DFT results

| Formula | Space group | Case | Theory | Remark | Result |
|---|---|---|---|---|---|
| ordered GeSe0.25Te0.75 | Cm | +3.6% shear strain between [010] and [001] | GGA-PBEsol | - | E(ε) − E(0) 6.007 meV atom⁻¹; tangential stress 2.127 GPa |
| Co8InSiAl6 | Fmmm | spins ferromagnetic | r²SCAN | - | net magnetization 0.18 μB/atom |
| Zr3LiC2 | P63/mmc | - | r²SCAN | - | density of states N(E) averaged over approximately EF ± 0.4 eV 0.544 states/eV per atom |
| CrCuRbTe2 | I-4m2 | - | MACE-MPA-0 (machine-learned potential) | without LO-TO splitting | maximum zone-center phonon frequency (no LO-TO splitting) 195 cm-1 |